{"formula": "MgZnSe2", "sg": "P-4m2", "xc": "r²SCAN", "enthalpy of mixing ΔH_mix from the F-43m end members ZnSe and MgSe [meV per atom]": 15.61}